When SrRh6Si4 (P-6m2) is calculated with r2SCAN (remark: metallic, and in good metals electrons carry most of the heat), the bulk/shear modulus ratio is 2.14, the longitudinal wave speed cL is 6.20 km/s, the shear wave velocity is 3.33 km/s, the average sound speed v_avg is 3.71 km/s, the Debye characteristic temperature is 451 K and the minimum lattice thermal conductivity is 1.2 W m⁻¹ K⁻¹. When YSc2S (R3m) is calculated with r2SCAN, the lightness in the CIE L*a*b* color space is 77, the CIELAB a* is -1, the b* is 4 and the metric chroma C*ab is 4.